First-principles data

Cu3LaO6 in R-3m
functional: r²SCAN
E_f: -1.33 eV per atom

FeHgSn2 in Aea2
functional: r²SCAN
E_f: 0.19 eV per atom

Au4ZnGa7 in P-43m
functional: r²SCAN
E_f: -0.22 eV per atom

CrO5Ru in C2/c
functional: r2SCAN+rVV10
E_f: -1.48 eV per atom